Simulation summary

We ran transition-state theory on rev-vdW-DF2//r2SCAN+rVV10 on the reaction O-Mo(NMe2)3* → O-MoH(NMe2)2* + MeN=CH2 (β-hydride elimination; following O-H* + Mo(NMe2)4 → O-Mo(NMe2)3* + HNMe2; the grafted Mo is bonded to one O of the surface) on SiO2(101) surface (α-cristobalite) bearing 4.9 OH/nm² as single silanols (surface cell area 1.63 nm²) (remark: not checked against measurements; the products lie above the transition state) and found that its base-10 logarithm of the barrier-crossing rate constant in s⁻¹ at 100 °C is 3.7, its base-10 logarithm of the barrier-crossing rate constant in s⁻¹ at 200 °C is 5.5, its base-10 logarithm of the barrier-crossing rate constant in s⁻¹ at 300 °C is 6.8 and its base-10 logarithm of the barrier-crossing rate constant in s⁻¹ at 400 °C is 7.6.